3C-SiC, Fe(Si) center, defect charge -1, spin moment 5 μB, concentration 1·10²⁰ cm⁻³, neglecting scattering by free electrons and holes by PBEsol (partly with r2SCAN force constants) + T-matrix and Boltzmann transport (remark: the same calculation in r2SCAN missed its lab check on dopants that give free carriers; the defect's scattering is probably a little low; leaves out scattering by the defect's spin or reorientation; may not be converged in the phonon mesh) => relative reduction in κph (300 K) 50 %, increase in thermal resistivity at 300 K 2.1 m K/kW
rutile SnO₂ (P4₂/mnm, no. 136), Sb(Sn) center, q = +1, defect density 1×10²⁰ cm⁻³, without phonon-carrier scattering, orientational average by PBEsol (partly with r2SCAN force constants) + T-matrix and Boltzmann transport (remark: the same calculation in r2SCAN missed its lab check on dopants that give free carriers; the defect's scattering is probably a little low) => relative reduction in κph (300 K) 4.1 %, increase in thermal resistivity at 300 K 1.1 m K/kW
ZnInGaO₄ (R3m, no. 160), As(In) center, 1 × 10²⁰ neutral defects per cm³, ordered configuration, averaged over crystal directions by HSE06 (partly with r2SCAN force constants) + T-matrix and Boltzmann transport (remark: the same calculation in r2SCAN missed its lab check; the real, disordered material conducts heat much less well; probably a little high, from the phonon mesh) => relative reduction in κph (300 K) 16 %, increase in thermal resistivity at 300 K 7.6 m K/kW
diamond-cubic Ge (Fd-3m, no. 227), Sb(Ge) center, q = +1, n_def = 1 × 10²⁰ cm⁻³, no scattering by free carriers by HSE06 (partly with r2SCAN force constants) + T-matrix and Boltzmann transport (remark: the same calculation in r2SCAN missed its lab check on dopants that give free carriers) => relative reduction in κph (300 K) 18 %, increase in thermal resistivity at 300 K 3.3 m K/kW
zinc-blende GaP, W(Ga) center, q = -1, n_def = 1 × 10²⁰ cm⁻³, no scattering by free carriers by r2SCAN + T-matrix and Boltzmann transport (remark: this method missed its lab check on dopants that give free carriers; the defect's scattering is probably a little low) => relative reduction in κph (300 K) 60 %, increase in thermal resistivity at 300 K 15 m K/kW
C (Fd-3m), Sc on C's site, charge -1, no free-carrier scattering, 1e20 defects/cm³ by HSE06 (partly with r2SCAN force constants) + T-matrix and Boltzmann transport (remark: the same calculation in r2SCAN missed its lab check on dopants that give free carriers; may not be converged in the phonon mesh; from a small supercell, whose images affect the defect strongly) => relative reduction in κph (300 K) 81 %, increase in thermal resistivity at 300 K 1.6 m K/kW
MgO (Fm-3m), P on Mg's site, charge +1, no free-carrier scattering, 1e20 defects/cm³ by r2SCAN + T-matrix and Boltzmann transport (remark: this method missed its lab check on dopants that give free carriers; the defect's scattering is probably a little low) => relative reduction in κph (300 K) 26 %, increase in thermal resistivity at 300 K 6.6 m K/kW
zinc-blende AlAs, N(As) center, with 1 × 10²⁰ cm⁻³ of charge-neutral defects by PBEsol (partly with r2SCAN force constants) + T-matrix and Boltzmann transport (remark: the same calculation in r2SCAN missed its lab check) => relative reduction in κph (300 K) 45 %, increase in thermal resistivity at 300 K 11 m K/kW
alpha-Al₂O₃ (R-3c, no. 167), H(O) center, q = +1, defect density 1×10²⁰ cm⁻³, without phonon-carrier scattering, orientational average by r2SCAN + T-matrix and Boltzmann transport (remark: this method missed its lab check on dopants that give free carriers; the defect's scattering is probably a little low) => relative reduction in κph (300 K) 9.1 %, increase in thermal resistivity at 300 K 2.5 m K/kW
wurtzite AlN (P6₃mc, no. 186), Znᵢ center, q = +2, defect density 1×10²⁰ cm⁻³, without phonon-carrier scattering, orientational average by r2SCAN + T-matrix and Boltzmann transport (remark: this method missed its lab check on dopants that give free carriers; the defect's scattering is probably a little low) => relative reduction in κph (300 K) 65 %, increase in thermal resistivity at 300 K 5.3 m K/kW
bixbyite In₂O₃ (Ia-3, no. 206), Zn(In) center, indium site of C2 point symmetry, charge q = -1, scattering from mobile carriers omitted, [defect] = 1 × 10²⁶ m⁻³ by PBEsol (partly with r2SCAN force constants) + T-matrix and Boltzmann transport (remark: the same calculation in r2SCAN missed its lab check on dopants that give free carriers; the defect's scattering is probably a little low) => relative reduction in κph (300 K) 3.8 %, increase in thermal resistivity at 300 K 3.1 m K/kW
α-BeO, Mg(Be) center, neutral defects, 1 × 10²⁰ cm⁻³, directionally averaged by HSE06 (partly with r2SCAN force constants) + T-matrix and Boltzmann transport (remark: the same calculation in r2SCAN missed its lab check) => relative reduction in κph (300 K) 45 %, increase in thermal resistivity at 300 K 2.1 m K/kW
monoclinic ZrO2 (P21/c), Mg on Zr's site, charge -2, no free-carrier scattering, 1e20 defects/cm³, averaged over directions by HSE06 (partly with r2SCAN force constants) + T-matrix and Boltzmann transport (remark: the same calculation in r2SCAN missed its lab check on dopants that give free carriers; the defect's scattering is probably a little low; the host's anharmonic force constants fit less well than usual) => relative reduction in κph (300 K) 14 %, increase in thermal resistivity at 300 K 15 m K/kW
B4 ZnO, Sb(Zn) center, q = +3, defect density 1×10²⁰ cm⁻³, without phonon-carrier scattering, orientational average by HSE06 (partly with r2SCAN force constants) + T-matrix and Boltzmann transport (remark: the same calculation in r2SCAN missed its lab check on dopants that give free carriers; the defect's scattering is probably a little low; the change in the bonds probably reaches beyond the atoms calculated) => relative reduction in κph (300 K) 49 %, increase in thermal resistivity at 300 K 18 m K/kW
c-Si, F(Si) center, uncharged, 1 unpaired e⁻, fluorine relaxed to a quasi-interstitial position beside the vacated site, 1E20 defects/cc by HSE06 (partly with r2SCAN force constants) + T-matrix and Boltzmann transport (remark: the same calculation in r2SCAN missed its lab check; leaves out scattering by the defect's spin or reorientation; rough, as its spin state depends on the k-points; rough, as an atom is too loosely held to be harmonic) => relative reduction in κph (300 K) 71 %, increase in thermal resistivity at 300 K 14 m K/kW
zinc-blende GeSi, Oᵢ center, ordered approximant, 1×10²⁶ neutral defects/m³ by r2SCAN + T-matrix and Boltzmann transport (remark: this method missed its lab check; the real, disordered material conducts heat much less well; rough, as an atom is too loosely held to be harmonic) => relative reduction in κph (300 K) 50 %, increase in thermal resistivity at 300 K 7.8 m K/kW
zinc-blende InAs (F-43m, no. 216), Cuᵢ center, q = +1, n_def = 1 × 10²⁰ cm⁻³, no scattering by free carriers by PBEsol (partly with r2SCAN force constants) + T-matrix and Boltzmann transport (remark: the same calculation in r2SCAN missed its lab check on dopants that give free carriers; the defect's scattering is probably a little low; the host's gap nearly or wholly closes in this functional) => relative reduction in κph (300 K) 37 %, increase in thermal resistivity at 300 K 28 m K/kW
zinc-blende BP (F-43m), F on P's site, neutral, F relaxed off the site, 1e20 defects/cm³ by PBEsol (partly with r2SCAN force constants) + T-matrix and Boltzmann transport (remark: the same calculation in r2SCAN missed its lab check; from a small supercell, whose images affect the defect strongly) => relative reduction in κph (300 K) 72 %, increase in thermal resistivity at 300 K 5.2 m K/kW
c-BN, Si(N) center, defect charge +2, spin moment 3 μB, concentration 1·10²⁰ cm⁻³, neglecting scattering by free electrons and holes by HSE06 (partly with r2SCAN force constants) + T-matrix and Boltzmann transport (remark: the same calculation in r2SCAN missed its lab check on dopants that give free carriers; the defect's scattering is probably a little low; leaves out scattering by the defect's spin or reorientation; from a small supercell, whose images affect the defect strongly) => relative reduction in κph (300 K) 52 %, increase in thermal resistivity at 300 K 1.2 m K/kW
AlSb (F-43m, no. 216), antimony monovacancy (V_Sb), q = +3, n_def = 1 × 10²⁰ cm⁻³, no scattering by free carriers by PBEsol (partly with r2SCAN force constants) + T-matrix and Boltzmann transport (remark: the same calculation in r2SCAN missed its lab check on dopants that give free carriers; the defect's scattering is probably a little low; a lower structure may have been missed; this charge state may not be the stable one) => relative reduction in κph (300 K) 74 %, increase in thermal resistivity at 300 K 68 m K/kW
m-HfO₂, Mg(Hf) center, q = -2, defect density 1×10²⁰ cm⁻³, without phonon-carrier scattering, orientational average by r2SCAN + T-matrix and Boltzmann transport (remark: this method missed its lab check on dopants that give free carriers; the defect's scattering is probably a little low; the host's anharmonic force constants fit less well than usual) => relative reduction in κph (300 K) 16 %, increase in thermal resistivity at 300 K 15 m K/kW
zinc-blende InP (F-43m), interstitial Mg, charge +2, no free-carrier scattering, 1e20 defects/cm³ by r2SCAN + T-matrix and Boltzmann transport (remark: this method missed its lab check on dopants that give free carriers; the defect's scattering is probably a little low) => relative reduction in κph (300 K) 52 %, increase in thermal resistivity at 300 K 17 m K/kW
zinc-blende GaAs (F-43m, no. 216), I(As) center, q = +2, n_def = 1 × 10²⁰ cm⁻³, no scattering by free carriers by r2SCAN + T-matrix and Boltzmann transport (remark: this method missed its lab check on dopants that give free carriers; the defect's scattering is probably a little low) => relative reduction in κph (300 K) 45 %, increase in thermal resistivity at 300 K 19 m K/kW
hexagonal GaN, P(N) center, neutral defects, 1 × 10²⁰ cm⁻³, directionally averaged by r2SCAN + T-matrix and Boltzmann transport (remark: this method missed its lab check) => relative reduction in κph (300 K) 32 %, increase in thermal resistivity at 300 K 1.9 m K/kW